Calculated properties

Ta2Ge (space group I4/mcm), (101) surface, 10.0 Å film; hybrid DFT (HSE06) (remark: doubtful: it includes the strain energy of another functional's geometry); γ_surf 2.30 J/m^2
HgCd2S3 (space group Cmc21), (010) slab, 3.6 Å thick film; hybrid DFT (HSE06); γ_surf 0.22 J/m^2
Pt2IrMo3 (space group P2/m), (100) slab, 9.7 Å thick film; r2SCAN+SOC (remark: doubtful: it includes the strain energy of another functional's geometry); γ_surf 2.54 J/m^2
PdSr3P4 (space group Immm), (100) slab, 11.5 Å thick film; DFT (PBEsol); γ_surf 1.00 J/m^2
Cr8N (space group P42/mnm), (100) slab, 4.1 Å thick film; hybrid DFT (HSE06) (remark: doubtful: it includes the strain energy of another functional's geometry); γ_surf 3.46 J/m^2
Cu3Ag2 (space group P4/mmm), (101) slab, 8.3 Å thick film; MS1 (remark: doubtful: it includes the strain energy of another functional's geometry); γ_surf 1.36 J/m^2
cubic dizirconium carbide, (001) slab, 4.7 Å thick film; DFT (PBEsol); γ_surf 1.87 J/m^2
copper disulphide (space group R-3m), (11-20) slab, 12.7 Å thick film; DFT (PBEsol); γ_surf 0.54 J/m^2
ZrFeSb (space group P63mc), (10-10) surface, 11.2 Å film; DFT (r2SCAN); γ_surf 1.35 J/m^2
Pd2Co3Fe (space group P3m1), (11-20) slab, 5.2 Å thick film; EAM (force field); γ_surf 1.91 J/m^2
Ti2Pd3 (space group Cmcm), (110) surface, 17.8 Å film; DFT (r2SCAN); γ_surf 1.84 J/m^2
RuPt (space group P4/nmm), (110) surface, 7.6 Å film; DFT (r2SCAN); γ_surf 2.71 J/m^2
Ag2CaS2 (space group P-3m1), (11-20) slab, 8.3 Å thick film; DFT-LDA (remark: doubtful: it includes the strain energy of another functional's geometry); γ_surf 0.82 J/m^2
Cu2AgPSe4 (space group I-42m), (100) slab, 11.4 Å thick film; SevenNet-l3i5 (machine-learned potential); γ_surf 0.29 J/m^2
Sc2SiTe (space group R-3m), (10-10) surface, 3.4 Å film; DFT (PBEsol); γ_surf 1.36 J/m^2
Ru2SrBaO6 (space group I-42m), (100) slab, 8.3 Å thick film; DFT (PBEsol) (remark: doubtful); γ_surf 1.22 J/m^2
K2CsAsO4 (space group I-42m), (100) slab, 6.4 Å thick film; r2SCAN+D3(BJ); γ_surf 0.44 J/m^2
CrSr2N3 (space group P-1), (001) slab, 18.1 Å thick film; DFT (PBEsol); γ_surf 0.91 J/m^2
Cu3Ni4 (space group I4/mmm), (100) slab, 6.2 Å thick film; DFT (PBEsol); γ_surf 2.41 J/m^2
Ag5Au7 (space group C2/m), (010) slab, 4.3 Å thick film; DFT (r2SCAN); γ_surf 1.12 J/m^2
Ti2TaMo3 (space group P3m1), (11-20) surface, 9.1 Å film; SevenNet-l3i5 (machine-learned potential); γ_surf 2.00 J/m^2
BiLaBa (space group I4/mmm), (100) slab, 4.9 Å thick film; hybrid DFT (HSE06) (remark: doubtful: it includes the strain energy of another functional's geometry); γ_surf 0.57 J/m^2
CoFe2 (space group P-3m1), (11-20) slab, 7.9 Å thick film; MACE-MPA-0 (machine-learned potential); γ_surf 2.50 J/m^2
TaIr (space group I41/amd), (110) surface, 9.6 Å film; DFT (r2SCAN); γ_surf 2.89 J/m^2